Formula  Space group  Case  Method  Remark  Result
RuRh2  I4/mmm  -  HSE06 hybrid DFT  -  average DOS within approximately ±0.4 eV of the Fermi level 0.746 states/eV per atom
MnCuGa  P63/mmc  Au substituting for Cu, 1 in 12  r2SCAN meta-GGA  -  average DOS within approximately ±0.4 eV of the Fermi level 0.459 states/eV per atom; spin polarisation near the Fermi level -41.50 %; total spin magnetic moment of the cell 41.49 μ_B; maximum site-projected spin moment 3.498 μ_B
intermetallic Y4CuSn8  Pmm2, No. 25  -  r2SCAN meta-GGA  doubtful  average DOS within approximately ±0.4 eV of the Fermi level 0.344 states/eV per atom
intermetallic Nb7V  I4/mmm, No. 139  Zr-for-vanadium substitution, 1-in-4 replacement  BEEF-vdW  -  average DOS within approximately ±0.4 eV of the Fermi level 1.512 states/eV per atom
VRuPtNi  Pmmm  -  vdW-DF2  -  average DOS within approximately ±0.4 eV of the Fermi level 1.019 states/eV per atom
Ti4O5 (titanium oxide)  I4/m, No. 87  Ta-for-Ti substitution, 25% Ta-doped  r2SCAN meta-GGA  -  average DOS within approximately ±0.4 eV of the Fermi level 0.396 states/eV per atom
Y4O (yttrium oxide)  Pm-3m, No. 221  -  SG4  -  average DOS within approximately ±0.4 eV of the Fermi level 1.201 states/eV per atom
intermetallic Rh2AgSn4  R-3m, No. 166  Ru-for-Rh substitution, 1-in-8 replacement  r2SCAN+rVV10  -  average DOS within approximately ±0.4 eV of the Fermi level 0.416 states/eV per atom